DFT results

HISS run on InGaZnO4 (indium gallium zinc oxide) (P2/m), H_i–O_i, ordered cation arrangement, net magnetization 0 μB (q = +1), 1 μB (q = 0), local-minimum rather than ground-state structure for q = +1 (remark: a lower electronic state was found; one charge is never the lowest (negative U); from an extrapolated curve; such values missed their lab check) finished: relaxation energy (charge 0, from the geometry of charge +1) = 4.59 eV
r2SCAN run on CuAl2 (copper dialuminide) (I4/mcm), F at a vacancy trap on the Al sublattice, fluorine with 2 Al in its first coordination shell (remark: not checked against measurements) finished: binding energy of interstitial F to the vacancy (positive if they attract, without zero-point energy) = 0.70 eV, binding energy of interstitial F to the vacancy (positive if they attract, with zero-point energy) = 0.71 eV
PBEsol run on NiAl (nickel monoaluminide) (Pm-3m), site-exchange disorder, long-range order parameter S = 0.00, with 1 fully ordered and 0 fully disordered (remark: the lattice partly rebuilt itself on relaxing; a cell changed shape, which a film might not allow) finished: density = 5.77 g/cm³, volume change from the perfect crystal with as many sites (uncertain by 0.5 points or more) = 5.7 %
PBEsol on r²SCAN geometries run on interstitial Mg atom in organosilicate glass (SiCOH) with one methyl per three Si atoms, defect charge +2, ensemble average over cells (remark: not checked against measurements; the glass is a bond-switching model) finished: barrier to migrate 10 Å from its lowest site = 1.65 eV
ωB97M-V//ωB97X-D3(BJ) run on reaction BCl2(AsH3)⁺(g) → BCl2⁺(g) + AsH3(g) (remark: not checked against measurements) finished: dissociation energy at 0 K = 1.70 eV
harmonic transition-state theory on optB88-vdW//rev-vdW-DF2 run on reaction MoH2Cp2* → MoH2(cyclo[CCHCHCHCH])(Cp)* + H* on Si-terminated tetragonal MoSi2(112) (remark: the same calculation in rev-vdW-DF2 missed its lab check on barriers; the surface itself rearranges; the barrier may be too low, as DFT didn't follow the whole path; a much lower path may exist) finished: log10 of the forward rate constant in s⁻¹ (200 °C) = 0.1, log10 of the forward rate constant in s⁻¹ (300 °C) = 2.3, log10 of the forward rate constant in s⁻¹ (400 °C) = 3.8, log10 of the backward rate constant in s⁻¹ (300 °C, per site at unit coverages) = -7.7, log10 of the reaction probability per collision from the gas (300 °C) = -3.3
transition-state theory on ωB97M(2)//PBE0-D3(BJ) with Lindemann falloff run on gas-phase reaction cyclo[C(CH2CH3)CH2CH2CH2CH] → cyclo[C(CH2CH3)CHCH2CHCH] + H2 (remark: the same calculation in ωB97M-V missed its lab check on main-group rates) finished: log10 of the rate constant in s⁻¹ (300 °C, in 100 Pa of N2) = -10.0
RPBE//rev-vdW-DF2 run on elementary step CH3NC(CH3)NCH* + * → CH3NC(CH3)NC* + H* on Rh(111) (remark: not checked against measurements) finished: reaction energy (each species adsorbed separately) = -0.38 eV
rev-vdW-DF2 run on elementary step Al(N(CH3)2)Cl2* → N(CH3)2* + AlCl2* on RuAl(100) with Al termination (remark: this method puts whole depositions too far uphill) finished: reaction energy (each species adsorbed separately) = 1.17 eV
scalar-relativistic LDA run on isolated neutral Ga–Zr atom pair, head-on impact, CM-frame energies, lowest electronic state obtained (remark: not checked against measurements) finished: distance of closest approach (at 1 eV) = 1.872 Å, distance of closest approach (at 3 eV) = 1.770 Å, distance of closest approach (at 10 eV) = 1.580 Å, distance of closest approach (at 30 eV) = 1.349 Å, distance of closest approach (at 100 eV) = 1.072 Å, distance of closest approach (at 300 eV) = 0.828 Å
PBEsol on rescaled r²SCAN geometries run on W (wolfram) (Im-3m), Cl_i center, 1 bar Cl2 atmosphere, in the absence of compound formation (remark: not checked against measurements) finished: log10 of the solubility in Cl atoms per host atom (100 °C) = -110.2, log10 of the solubility in Cl atoms per host atom (400 °C) = -63.1, log10 of the solubility in Cl atoms per host atom (800 °C) = -41.2
CCSD(T)//ωB97X-D3(BJ) run on SiCl⁻ + O dissociation channel of electron attachment to an isolated SiOCl molecule (remark: not checked against measurements) finished: thermochemical threshold energy at 0 K = 4.34 eV
HSE06 on r²SCAN geometries run on amorphous phase of In-Ga-Zn-O with 1:2:1 cation stoichiometry, H atom (neighbours Zn at 1.70 Å (which has 3 O), Zn at 1.71 Å (3 O); nearest O at 2.87 and 2.87 Å) at an O vacancy holding one H (charge +1; as H on metal; the missing O was bonded to 1 Ga and 3 Zn; nearest metals Zn at 1.7 Å, Zn at 1.9 Å, Zn at 2.1 Å, Ga at 2.7 Å and In at 3.5 Å) (remark: such values missed their lab check, which had only other elements; a learned potential made the glass) finished: quadrupole coupling C_Q of ²H = 0.050 MHz, field-gradient asymmetry η = 0.72
LDA run on (110)-oriented TiO2/SiO2 superlattice in the rutile structure, 3 and 1 cation planes in turn, stress-free, space group Pmmm, the ideal rutile cell's axes a ≤ b (remark: the same calculation in r2SCAN+rVV10 missed its lab check; functionals give different space groups; undoped rutile TiO2 comes out much too soft) finished: soft-mode frequency along a = 43 cm-1, soft-mode frequency along b = 43 cm-1, soft-mode frequency along c = 57 cm-1, soft-mode share of the ionic permittivity along a = 0.43, soft-mode share of the ionic permittivity along b = 0.43, soft-mode share of the ionic permittivity along c = 0.66
transition-state theory on r²SCAN+rVV10 run on bare Mo(110) surface, reaction [C5H14NSi]* + GaCl3 → Cl* + [C5H14NSi]GaCl2* at a full inhibitor layer of (dimethylamino)trimethylsilane (bound by SiMe3(NMe2) → SiC5H14N* + ½ H2; 2.0 per nm²), 1.54 nm² periodic slab, gas held at 10 Pa (remark: not checked against measurements; an upper limit; with estimated vibrations) finished: log10 of the reaction probability per collision (250 °C) = 0.0
r²SCAN on HSE06 geometries run on 4H-carborundum, B_i center, 4H polytype, charge 0, spin 1/2, about Cs symmetry, nucleus: Si with 4 C at 1.86 to 1.90 Å, 4.38 Å from the atom with the most spin, mean of 2 alike (remark: this charge is never the stable one; rough, as it's sensitive to the k-mesh; the isotropic part lacks core polarization) finished: isotropic ²⁹Si hyperfine coupling a = -13.7 MHz, axial ²⁹Si hyperfine coupling b (A∥ = a + 2b) = -1.09 MHz